Calculated properties

* thermal ALD of Ni2Al3 on Al-terminated Ni2Al3(10-11) from Ni(iPr-amd)2, then AlI3, then H2, doses: 10 Pa for 2 s then 100 Pa for 10 s then 100 Pa for 10 s, with 5 s purges, iPr-amd: N,N'-diisopropylacetamidinate: a mean-field microkinetic model on optB88-vdW//rev-vdW-DF2 (worse than guessing on published processes) (remark: this model missed its lab check; the precursor already loosens a ligand as it lands; the model has no sink for the precursor's carbon, so any that stays limits growth; saturation is unsure, as dense layers rebuild the surface; no growth of Ni2Al3, with solid AlN favoured; that may be false, as this functional puts deposition too far uphill) net growth per cycle (GPC) of Al at 400 °C 0.00 atoms/nm², net growth per cycle (GPC) of Ni at 400 °C 0.00 atoms/nm²